Calculated properties

Q: What does r2SCAN+rVV10 give for the reaction Nb-O + H2O → Nb-OH + H-O of one molecule with one Nb-O bond in amorphous Nb2O5 (at one 1.86 Å bond picked for a low transition state and for a low product, with the attacked Nb bonded to 5 O, and the leaving O to 2 Nb at an angle of 110° to the bond, at the transition state) (remark: a learned potential made the glass; other bonds change too; the attacked bond doesn't fully break)?
A: The imaginary frequency ν‡ with the rest of the glass network frozen is 988 1/cm, the Nb–O distance (attacked atom to leaving atom) is 2.06 Å, the d(Nb–O) between the attacked atom and the O from the molecule is 2.24 Å, the interatomic distance between the reacting molecule's O and the migrating H is 1.19 Å and the d(O_leaving–H_transferred) is 1.27 Å.

Q: What does r2SCAN+rVV10 give for the reaction Ti-O + NH3 → Ti-NH2 + H-O of one molecule with one Ti-O bond in amorphous TiO2 (at one 1.92 Å bond picked as typical, with the attacked Ti bonded to 6 O, and the leaving O to 3 Ti at angles of 97° and 155° to the bond, at the transition state) (remark: a learned potential made the glass; other bonds change too; the attacked bond doesn't fully break)?
A: The imaginary frequency ν‡ with the rest of the glass network frozen is 586 1/cm, the Ti–O distance (attacked atom to leaving atom) is 1.93 Å, the d(Ti–N) between the attacked atom and the N from the molecule is 2.28 Å, the interatomic distance between the reacting molecule's N and the migrating H is 1.27 Å and the d(O_leaving–H_transferred) is 1.15 Å.